formula; symmetry; functional; result
LiVO3; R3c; PBEsol; "algebraically smallest principal piezoelectric strain constant under a polar-axis field 0.1 pC/N; highest piezoelectric coupling k² for thickness-shear vibration 68.2 %; maximum e31,f 6.02 C m⁻²; (e31,f²/ε)_max 70.5 GPa"
NaBa4Y2B8O18IBr2; P4_2nm; r2SCAN; "algebraically smallest principal piezoelectric strain constant under a polar-axis field -3.7 pC/N; highest piezoelectric coupling k² for thickness-shear vibration 5.5 %; maximum e31,f 0.51 C m⁻²; (e31,f²/ε)_max 3.1 GPa"
BaNb2O6; R3m; r2SCAN; "algebraically smallest principal piezoelectric strain constant under a polar-axis field 5.0 pC/N; highest piezoelectric coupling k² for thickness-shear vibration 92.5 %"
MgAl3GeN5; P21; r2SCAN; "algebraically smallest principal piezoelectric strain constant under a polar-axis field -2.4 pC/N; highest piezoelectric coupling k² for thickness-shear vibration 6.2 %; maximum e31,f 1.00 C m⁻²; (e31,f²/ε)_max 11.5 GPa"